Calculated properties

[Mg(C₆H₄O₂)(OH)(H₂O)₂]− in water, trigonal bipyramidal, singlet, ligand bound by 2 phenolic O; ligand, in any protonation state: catecholate / ωB97M-V/SMD//B3LYP-D4 with no outer waters / lowest Wiberg bond order from Mg to the ligand's phenolic O 0.12 / highest Wiberg bond order from Mg to the ligand's phenolic O 0.13 / WBI(Mg–OH) 0.16 / lowest Mg–O(H2O) WBI 0.08 / largest Mg–O(water) Wiberg bond index 0.09
exchange reaction WBr₅(g) + TiCl₄(g) → WBr₄Cl(g) + TiBrCl₃(g) / transition-state theory with Eckart tunneling on ωB97M-V//ωB97X-D3(BJ) (remark: not checked against measurements; overstated, as the saddle lies below the reactants; strong spin-orbit coupling is left out) / high-pressure-limit log₁₀(reaction efficiency per collision) at 100 °C -4.8 / high-pressure-limit log₁₀(reaction efficiency per collision) at 200 °C -5.2 / high-pressure-limit log₁₀(reaction efficiency per collision) at 300 °C -5.4 / high-pressure-limit log₁₀(reaction efficiency per collision) at 400 °C -5.6
baddeleyite (ZrO₂), Ge_Zr–N_O complex, charge 0, spin 1/2, on the O site with 3 Zr at a mean 2.09 Å, about C1 symmetry, nucleus: O with 1 Ge at 2.00 Å and 3 Zr at 2.18 to 2.34 Å, 2.9 Å from the atom with the most spin / DD-PBE0 on HSE06 geometries (remark: this charge is never the stable one) / Fermi contact hyperfine coupling a_iso of ¹⁷O -3.11 MHz / anisotropic ¹⁷O hyperfine coupling constant b (A∥ = a + 2b) -2.80 MHz / electric quadrupole interaction constant eQV_zz/h of O-17 -3.41 MHz / net unpaired spin inside the atomic Voronoi polyhedron 0.014 electrons
amorphous In-Ga-Zn oxide (In:Ga:Zn = 1:4:1), Ga atom (bonded to 4 O; 3.56 Å from the defect) at an O vacancy (charge +2; the missing O was bonded to 3 In and 1 Ga; nearest metals In at 2.4 Å, In at 2.5 Å, In at 2.5 Å, Ga at 2.5 Å and Ga at 3.2 Å) / r²SCAN (remark: not checked against measurements; a learned potential made the glass; includes a lasting rearrangement of the glass; without the cell's charged background, about 0.2 eV higher per unit of positive charge; with the core hole its sign may differ) / initial-state Ga 1s core-level binding energy shift relative to the Ga average in the defect-free film 0.41 eV / initial-state ΔBE(Ga 1s) vs. the same atom without the defect -0.08 eV